Calculated properties

When AgAuCdO$_2$ (C2/c, no. 15) is calculated with WC (remark: doubtful: it includes the strain energy of another functional's geometry), the E$_{form}$ is -0.36 eV atom⁻¹.
We ran HSE06 on K2CeCu2S4 (C2/m) and found that its E$_{form}$ is -1.35 eV atom⁻¹.
When Cs$_2$IrF$_6$ (Fm$\bar{3}$m, no. 225) is calculated with r2SCAN, the E$_{form}$ is -2.41 eV atom⁻¹.
When WS2 (R-3m) is calculated with r2SCAN+SOC (remark: doubtful: it includes the strain energy of another functional's geometry), the E$_{form}$ is -0.59 eV atom⁻¹. Experiment gives WS2 (C7, P63/mmc) a formation enthalpy of -259.4 kJ/mol (298.15 K).
We ran SevenNet-0 (machine-learned potential) on PuIn (P4/mmm) and found that its E$_{form}$ is -0.38 eV atom⁻¹.
We ran r2SCAN-L on V4GaC2As (P-6m2) and found that its E$_{form}$ is -0.57 eV atom⁻¹.
We ran r2SCAN on Zn$_2$Mg$_2$SSe$_3$ (P3m1, no. 156) and found that its E$_{form}$ is -1.19 eV atom⁻¹.
When Pb$_5$HgS$_4$Se$_2$ (P$\bar{6}$m2, no. 187) is calculated with HSE06, the E$_{form}$ is -0.38 eV atom⁻¹.